{"compound": "Ti2TaNi2Al5(101) surface", "space_group": "P4/mbm", "system": "5.3-Å-thick slab", "method": "r²SCAN", "DOS within ~0.2 eV of EF [states/eV per atom]": 0.615}
{"compound": "Nb2Au", "space_group": "P4/nmm", "system": "(100) surface, 8.4 Å film", "method": "r²SCAN+rVV10", "DOS within ~0.2 eV of EF [states/eV per atom]": 0.696}
{"compound": "La2Co2Ge2N", "space_group": "C2/m", "system": "(010) surface, 5.9 Å film", "method": "HSE06", "DOS within ~0.2 eV of EF [states/eV per atom]": 0.575}
{"compound": "WCr5", "space_group": "C2/m", "system": "(110) surface, 11.0 Å film", "method": "PBEsol", "DOS within ~0.2 eV of EF [states/eV per atom]": 0.998}